Computed values

Calculations on H migration by the interstitial mechanism in TiSi2 [Cmcm] with r²SCAN+rVV10 on rescaled r²SCAN geometries (remark: not checked against measurements) yield an activation energy for migration in the (010) plane neglecting zero-point energy of 0.30 eV and a diffusion barrier in the (010) plane with r2SCAN zero-point correction of 0.25 eV.